First-principles data

Compound	Symmetry	Theory	Result
Rb3Sr2PaTe6	C2/m	r2SCAN+rVV10	average Rb Bader charge 0.78 e; average Sr Bader charge 1.48 e; average Pa Bader charge 1.98 e; average Te Bader charge -1.21 e
C3H4N4O	P21/c	r2SCAN+rVV10	number of 2p electrons per nitrogen atom in filled states 3.7; band center ε_2p − E_VBM of occupied N states -4.11 eV
Ni3PtGe2	P4mm	r2SCAN	E_f -0.30 eV/atom
K2HoPuO6	Fm-3m	r2SCAN	average volume per atom 15.1 Å3/atom
RbMgAuS2	Cmme	r2SCAN+rVV10	density-of-states mass of conduction electrons 0.45 m₀; conduction band effective density of states Nc at 300 K 7.6e+18 per cm³; CB1–CB2 separation 0.57 eV; effective mass of holes 0.57 m₀; density of states effective mass of holes 2.1 m₀; valence band effective density of states Nv at 300 K 7.5e+19 per cm³
MoNi2Rh	Pmmn	r2SCAN	number of 4d electrons per molybdenum atom in filled states 5.3; centre of gravity of the occupied Mo 4d states with respect to the Fermi energy -3.36 eV; number of 3d electrons per nickel atom in filled states 8.8; centre of gravity of the occupied Ni 3d states with respect to the Fermi energy -2.19 eV; number of 4d electrons per rhodium atom in filled states 8.2; centre of gravity of the occupied Rh 4d states with respect to the Fermi energy -3.54 eV
Sc5SbAs4	I4/m	r2SCAN	ħω_p (intraband, unscreened) 2.62 eV; ħω of the lowest plasmon 16.90 eV; solar absorptance at zero transmittance 57 %; fraction of daylight transmitted by a 10-nm-thick film 30 %; spectral width of the hyperbolic regime 0.00 eV; avg. Im ε_inter for λ from 800 to 2500 nm 9.1
Ag7MnF12	P-1	r2SCAN+U	DOS at EF 0.13 per eV per atom
Zr2Mn2C3	C2/m	r2SCAN	average volume per atom 12.0 Å3/atom
La2Pt3AuGe4	P-4m2	r2SCAN	avg. Im ε_inter for λ from 800 to 2500 nm 27
YZr2Co2	I4/mmm	r2SCAN	ρ × λ (worst axis) 20.4 ×10⁻¹⁶ Ω m²
SrInMoF6	P-31c	r2SCAN+U	shear modulus of elasticity 8.9 GPa; Young's modulus (Y) 23.8 GPa; Poisson's ratio ν 0.34; mass density 4.10 g/cc; bulk modulus 12.3 GPa; universal elastic anisotropy (AU) 4.8